Simulation summary

Formula, Case, Functional, Remark, Shortest Ga–O bond [Å], Largest bonded Ga–O distance [Å]
adsorbate-free β-Ga2O3(010), "surface Ga atom (bonded to 5 O; 1.8 Å below the adsorbate-free surface's top heavy atom) beside reacted SiH2I2 (split into SiH2 (on O) and 2 × I (on Ga)), adsorbed at a surface density of 0.73 × 10¹⁴ per cm²", r2SCAN+rVV10, "the surface is metastable, as it has a lower form; other products may be lower", 1.84, 2.08